DFT results

Zn3Ga2Ge3N8 in Cmm2, no. 35, Cd substituting for Ga (Cd_Ga) (site 1 of 2), 1/4 substitution
functional: r2SCAN+SOC
remark: doubtful: it includes the strain energy of another functional's geometry
energy of substitution: 3.01 eV

α-SrCN2 in Pnma, Pb substituting for Sr, 1 in 8
functional: DFT-r2SCAN
energy of substitution: 4.21 eV

In5Ga2P4As3 in Cm, no. 8, S substituting for P (S_P) (site 3 of 4), 1/12 substitution
functional: mBEEF
remark: doubtful: it includes the strain energy of another functional's geometry
energy of substitution: 0.20 eV

PbO2 in Pnma, Li substituting for Pb, 1 in 8
functional: DFT-r2SCAN
remark: doubtful
energy of substitution: 4.38 eV

hafnium zirconium titanium nitride (HfZr5TiN7) in Cm, no. 8, P substituting for N (P_N) (site 2 of 7), 1/21 substitution
functional: DFT-HSE06
remark: doubtful: it includes the strain energy of another functional's geometry
energy of substitution: 2.41 eV

GeSi5C5Sn in P3, no. 143, B substituting for C (B_C) (site 2 of 3), 1/30 substitution
functional: DFT-r2SCAN
energy of substitution: 1.18 eV

TiMo5Al2 in P-4m2, Ge substituting for Al, 1 in 8
functional: DFT-r2SCAN
energy of substitution: -0.16 eV

tantalum vanadium oxide (Ta2VO6) in P4_2/mnm, no. 136, Ga substituting for vanadium (Ga_V), 1/4 substitution
functional: r2SCAN+D3(BJ)-ATM
remark: not the ground state; doubtful: it includes the strain energy of another functional's geometry
energy of substitution: 2.50 eV

calcium copper oxide (CaCu2O3) in Pmmn, no. 59, Pb substituting for Cu (Pb_Cu), 1/16 substitution
functional: DFT-HSE06
remark: doubtful: it includes the strain energy of another functional's geometry
energy of substitution: 0.10 eV

In7As3Sb4 in C2/m, Sn substituting for In (next to 1 As and 5 Sb), 1 in 21
functional: mBEEF
remark: doubtful: it includes the strain energy of another functional's geometry
energy of substitution: 0.05 eV

yttrium platinum nitride (Y2PtN2) in I4/mmm, no. 139, C substituting for N (C_N), 1/10 substitution
functional: DFT-HSE06
energy of substitution: 3.28 eV

Ge4Si5C3 in P3m1, Sb substituting for Ge (site 1 of 4), 1 in 12
functional: DFT-HSE06
energy of substitution: 0.84 eV